With DFT (PBEsol), we obtain for the (001) surface plane of orthorhombic perovskite yttrium scandate (slab thickness = 10.8 Å) a γ_surf of 1.46 J/m².
Calculations on BaIr4Ge6 (barium iridium germanide) (space group No. 121) with HSE12 yield an electronic density of states near the Fermi level (within about 0.4 eV) of 0.155 states/eV per atom.
Calculations on the (110) surface plane of CrGeO4 (space group No. 109) (slab thickness = 6.6 Å) with BEEF-vdW yield a workfunction of 6.94 eV.
With r2SCAN meta-GGA, we obtain for Mo substituting for Nb in FeNbGe2 (space group P4/nmm) (1 in 8) a unit-cell edge length a of 3.635 angstrom, a c lattice constant of 9.202 angstrom, a mean distance between the dopant and its 12 nearest neighbours of 2.853 angstrom and a change in cell volume per atom of -0.679 %.
With SevenNet-0 (machine-learned potential), we obtain for AgTlGeF6 (space group No. 149) a C44 of 6.75 GPa and a Poisson's ratio from the Hill-averaged bulk and shear moduli of 0.397.
Calculations on a lanthanum-on-strontium substitution in SrNbNO2 (space group No. 99) (site fraction 1/8) with PET-OMAD-S (machine-learned potential) yield a substitution energy of 0.82 eV.
Calculations on TaNbAs2 (space group Pc) with PET-MAD-S 1.6 (machine-learned potential) yield a Debye temperature Θ_D from the average sound velocity of 383.8 K.
With r2SCAN meta-GGA, we obtain for the (100) surface plane of TaIrO4 (tantalum iridium oxide) (space group No. 12) (slab thickness = 11.9 Å) a calculated band gap of 1.19 eV.
Calculations on the (100) surface plane of HfPd2Si2 (hafnium palladium silicide) (space group No. 139) (slab thickness = 3.9 Å) with HSE06 hybrid DFT yield an electronic density of states near the Fermi level (within about 0.2 eV) of 0.244 states/eV per atom.
Calculations on Mg6Sb2N (space group Fm-3m) with PET-MAD-S 1.6 (machine-learned potential) yield a V/N of 19.4 Å³/atom.
Calculations on a bismuth-on-antimony substitution (4-fold site) in BaPdZnSb2 (barium palladium zinc antimonide) (space group No. 67) (site fraction 1/12) with r2SCAN meta-GGA yield a substitution energy of 0.35 eV.
With MS1, we obtain for L12 Pt3In an electronic density of states near the Fermi level (within about 0.4 eV) of 0.659 states/eV per atom.
Calculations on a sheet of Zr4SnSe10 (space group C2/m) (2 layers) with HSE06+D3 yield an average nearest-neighbor distance ⟨d_NN⟩ of 2.664 angstrom, a z_max − z_min of the atomic positions of 9.819 angstrom and a mean layer spacing of 6.370 angstrom.
With DFT (PBEsol), we obtain for a (001) film of Ca8Mg2Rh (about 13 Å thick (on the ordered crystal's own axes), with Ba for the outermost Ca) a workfunction of 2.60 eV.
With SG4, we obtain for Nb3Au2 intermetallic (space group No. 139) an electronic density of states near the Fermi level (within about 0.4 eV) of 0.651 states/eV per atom.
With HISS, we obtain for the (10-11) surface plane of Ti7Ni6 intermetallic (space group No. 166) (slab thickness = 8.2 Å) a workfunction of 3.84 eV.